DFT results

formula, symmetry, system, method, remark, result
zinc-blende Si0.5Ge0.5, "F-43m, No. 216", "Ag at the Si position (AgSi), ordered-alloy cell, N↑ − N↓ equivalent to 2 μB with defect charge -1 and 1 μB with defect charge -2", HSE06 hybrid DFT, the spin is unsure; such energies were too low in their lab check, "photon energy of vertical emission on electron capture at charge -1, if radiative 0.11 eV; vertical photoionisation energy for electron release from charge state -2 0.32 eV; E_em^vert (h⁺ capture, initial q = -2) 0.77 eV; vertical photoionization energy for hole emission from charge state -1 0.98 eV"
cubic diamond (C), -, "O-vacancy complex (OC–VC), net spin moment: 3 μB for charge -1, 2 μB for charge -2", HISS, the spin is unsure; a lower electronic state was found; such values missed their lab check, "photon energy of vertical emission on electron capture at charge -1, if radiative 0.28 eV; vertical photoionisation energy for electron release from charge state -2 0.88 eV; E_em^vert (h⁺ capture, initial q = -2) 5.14 eV; vertical photoionization energy for hole emission from charge state -1 5.74 eV"
alpha-quartz SiO2, P3221, "vacancy of O next to a vacancy of O, net spin 1 μB at charge +1 and 0 μB at charge 0, in a metastable form at charge +1", HISS, one charge is never the lowest (negative U); such values missed their lab check, "photon energy of vertical emission on electron capture at charge +1, if radiative 4.33 eV; vertical photoionisation energy for electron release from charge state 0 8.57 eV; E_em^vert (h⁺ capture, initial q = 0) 0.41 eV; vertical photoionization energy for hole emission from charge state +1 4.64 eV"
α-Al2O3, -, "complex of Mg at the Al position and the H interstitial (Mg_Al–H_i), net spin moment: 2 μB for charge +2, 1 μB for charge +1", DD-r2SCAN, it has rearranged away from the named sites; one charge is never the lowest (negative U); such values missed their lab check, "photon energy of vertical emission on electron capture at charge +2, if radiative 6.90 eV; vertical photoionization energy for hole emission from charge state +2 3.24 eV"
diamond cubic Si, "Fd-3m, No. 227", "complex of Bi at a substitutional site and C at a substitutional site (BiSi–CSi), net spin moment: 0 μB for charge +1, 1 μB for charge 0", HSE06 hybrid DFT, such energies were too low in their lab check, "photon energy of vertical emission on electron capture at charge +1, if radiative 0.18 eV; vertical photoionisation energy for electron release from charge state 0 0.69 eV; E_em^vert (h⁺ capture, initial q = 0) 0.45 eV; vertical photoionization energy for hole emission from charge state +1 0.96 eV"
baddeleyite-type HfO2, -, "complex of Ca at the Hf position and the H interstitial (Ca_Hf–H_i), overall spin moment 1 μB when the defect charge is -2, 0 μB when it is -3, metastable arrangement when it is -2", r2SCAN meta-GGA, one charge is never the lowest (negative U); the pair isn't bound at some charges; such energies were too low in their lab check, "photon energy of vertical emission on electron capture at charge -2, if radiative 0.16 eV; vertical photoionisation energy for electron release from charge state -3 3.79 eV"
rutile (TiO2), -, "Pt at the Ti position (PtTi), net spin moment: 1 μB for charge +1, 0 μB for charge 0", HSE06 hybrid DFT, depends on the cell's size; such energies were too low in their lab check, "photon energy of vertical emission on electron capture at charge +1, if radiative 1.82 eV"
baddeleyite (ZrO2), -, "Zr self-interstitial (Zr_i), net spin moment: 1 μB for charge +1, 0 μB for charge 0", HISS, the host also self-traps holes; such values missed their lab check, "E_em^vert (h⁺ capture, initial q = 0) 4.71 eV; vertical photoionization energy for hole emission from charge state +1 6.01 eV"